## bare cubic TaN(100), distorted, surface Ta atom (bonded to 5 N, and to C of the adsorbate; 0.5 Å below the adsorbate-free surface's top heavy atom; one of 2 alike) beside intact adsorbed Ru(EtCp)2, coverage 0.65 per nm²
r2SCAN+rVV10 results
remark: the thin slab distorts; the surface is metastable, as it has a lower form; a lower magnetic state wasn't used; partly dissociated, with a bond stretched by over 18%; a bond of the surface opens
shortest Ta–N bond: 2.16 Å
longest Ta-N bond distance: 2.30 Å
substrate–adsorbate bond distance d(Ta–C): 2.27 Å